D024 ZrPd3; r2SCAN meta-GGA; density: 10.65 g/cm³; energy above competing phases: -140 meV/atom; cohesive energy: 5.34 eV/atom; states at Fermi level: 0.19 per eV per atom